According to HSE06, an added N atom (bonded to 1 N at 1.56 Å, 1 Al at 1.84 Å and 1 In at 2.09 Å; 0.2 Å into the amorphous Al2O3 from the interface) at an O vacancy with 2 N in place of 2 O beside it (charge +2; 0.6 Å into the amorphous Al2O3 from the interface) in a stack of amorphous InGaZnO4 with an amorphous Al2O3 overlayer (remark: one small model of the interface; includes a wider rearrangement of the stack; an unsure alignment; atoms move off their sites) has a ground-state N partial charge from intrinsic atomic orbitals of -0.73 e.